DFT results

hexagonal ScHfFe$_{6}$ [P$\bar{6}$m2, no. 187], (10$\bar{1}$1) facet by r2SCAN -> surface energy 2.3 J/m2
tetragonal CuBeTiPN$_{4}$ [I$\bar{4}$, no. 82] by r2SCAN -> bulk modulus 206 GPa